A neutral He interstitial defect (He_i) in VWIr2 (space group P4/mmm) (relative to the pure elements, supercell of 32 atoms) was studied in r²SCAN+D3(BJ)+SOC (remark: doubtful: it includes the strain energy of another functional's geometry), where its formation enthalpy equals 4.92 eV.

The neutral Ir vacancy (V_Ir) in IrCuO4 (space group I41md) (relative to the pure elements, supercell of 24 atoms) was studied in DFT-PBEsol, where its formation enthalpy equals 7.12 eV.

The neutral Pt vacancy (V_Pt) (7-fold site) in SrCa2Pt8Pd (space group C2/m) (relative to the pure elements, supercell of 36 atoms) was studied in PET-MAD-S 1.6 (machine-learned potential), where its formation enthalpy equals 1.97 eV.

The neutral Pd vacancy (V_Pd) in PdNi3B2 (space group Fmm2) (relative to the pure elements, supercell of 36 atoms) was studied in r²SCAN+rVV10, where its formation enthalpy equals 1.07 eV.

Within r²SCAN+SOC, neutral interstitial Pd (Pd_i) in Y4Pd3Cu (space group Pmm2) (relative to the pure elements, supercell of 32 atoms) is found to have a formation enthalpy of -0.16 eV.

Neutral interstitial As (As_i) in In3PAs2 (space group P-3m1) (relative to the pure elements, supercell of 24 atoms) was studied in rMS-RPBEl (remark: doubtful: it includes the strain energy of another functional's geometry), where its formation enthalpy equals 1.66 eV.

A neutral Zr vacancy (site 2 of 3) in Hf3Zr5N8 (space group P-1) (32-atom cell, from the pure elements) was studied in DFT-PBEsol, where its formation enthalpy equals 3.26 eV.

A neutral Lu antisite on the Y site (Lu_Y) in YLu2TaO7 (space group Cmcm) (relative to the pure elements, supercell of 44 atoms) was studied in optPBE-vdW (remark: doubtful: it includes the strain energy of another functional's geometry), where its formation enthalpy equals 0.44 eV.

Within DFT-PBEsol, a neutral Pt vacancy (next to 2 Pt, 8 Si and 4 W) in TiWPt2Si4 (space group P4/mmm) (32-atom cell, from the pure elements) is found to have a formation enthalpy of 1.96 eV.

Within DFT-PBEsol, a neutral Mg-on-Cd antisite (site 2 of 2) in Mg3Cd2HgTe6 (space group Cm) (36-atom cell, from the pure elements) is found to have a formation enthalpy of -0.89 eV.

Within DFT (LDA), a neutral F interstitial defect (F_i) in GaAl3P2As2 (space group R3m) (relative to the pure elements, supercell of 32 atoms) (remark: doubtful: it includes the strain energy of another functional's geometry) is found to have a formation enthalpy of -2.43 eV.

Within DFT-PBEsol, a neutral Bi-on-Te antisite (site 3 of 4) in MnBi2Te4 (space group P-1) (28-atom cell, from the pure elements) (remark: not the ground state) is found to have a formation enthalpy of 0.64 eV.

A neutral S vacancy (site 6 of 8) in Hf2ZrTiS8 (space group P3m1) (36-atom cell, from the pure elements) was studied in SevenNet-l3i5+D3(BJ) (machine-learned potential), where its formation enthalpy equals 2.03 eV.

Within PET-MAD-S 1.6 (machine-learned potential), the neutral Pd vacancy (V_Pd) in BaMg4Pd (space group Pmma) (relative to the pure elements, supercell of 24 atoms) is found to have a formation enthalpy of 2.11 eV.

The neutral O vacancy (V_O) (next to 2 Ru) in Ba3Ru2BiO9 (space group P-3m1) (relative to the pure elements, supercell of 30 atoms) was studied in DFT-PBEsol, where its formation enthalpy equals 3.85 eV.

Within DFT-PBEsol, the neutral As vacancy (V_As) in GaBAs2 (space group I-42d) (relative to the pure elements, supercell of 64 atoms) is found to have a formation enthalpy of 3.43 eV.

Within rev-vdW-DF2, the neutral Mo vacancy (V_Mo) (site 2 of 2) in TiMo2Si2C5 (space group R3m) (relative to the pure elements, supercell of 40 atoms) (remark: doubtful: it includes the strain energy of another functional's geometry) is found to have a formation enthalpy of 3.14 eV.

The neutral Mg vacancy (V_Mg) (next to 2 Cu and 10 Mg) in Mg14NbCu (space group P-6m2) (relative to the pure elements, supercell of 48 atoms) was studied in rev-vdW-DF2 (remark: doubtful: it includes the strain energy of another functional's geometry), where its formation enthalpy equals 0.57 eV.

Within LAK, the neutral C vacancy (V_C) (next to 3 Hf and 3 Nb) in Hf2NbC3 (space group P-3m1) (relative to the pure elements, supercell of 24 atoms) (remark: doubtful: it includes the strain energy of another functional's geometry) is found to have a formation enthalpy of 1.22 eV.

Neutral interstitial C (C_i) in Ti8AlC4 (space group C2/m) (relative to the pure elements, supercell of 26 atoms) was studied in DFT-HSE06 (remark: doubtful: it includes the strain energy of another functional's geometry), where its formation enthalpy equals -0.83 eV.

Within DFT-r2SCAN, the neutral B vacancy (V_B) (site 1 of 2) in Cd5B3O9Cl (space group Cm) (relative to the pure elements, supercell of 36 atoms) is found to have a formation enthalpy of 10.62 eV.

The neutral Sb vacancy (Vac_Sb) (next to 8 Ti and 2 V) in Ti10VSb5 (space group C2) (relative to the pure elements, supercell of 32 atoms) was studied in DFT-HSE06 (remark: doubtful: it includes the strain energy of another functional's geometry), where its formation enthalpy equals 4.62 eV.

The neutral S vacancy (V_S) in tavorite LiFeSO4F (relative to the pure elements, supercell of 32 atoms) was studied in DFT-HSE06 (remark: doubtful: it includes the strain energy of another functional's geometry), where its formation enthalpy equals 7.60 eV.

The neutral Ni vacancy (V_Ni) (next to 4 In and 8 Ni) in TaNi6In (space group P4/mmm) (relative to the pure elements, supercell of 32 atoms) was studied in BEEF-vdW (remark: doubtful: it includes the strain energy of another functional's geometry), where its formation enthalpy equals 0.78 eV.